First-principles data

Within PBEsol ΔSCF on r2SCAN+rVV10 geometries, a surface Al atom (bonded to 3 O, and to N of the adsorbate; 0.4 Å above the adsorbate-free surface's top heavy atom) beside intact adsorbed trisilylamine on clean (0001) face of Al₂O₃ in the alpha phase (adsorption density 0.73 nm⁻²) (remark: its lab check passed, but had no case like this; at best metastable, as a reacted form is lower) is found to have a core-level Al 2p3/2 binding-energy shift (relative to the substrate's own line) of 0.07 eV.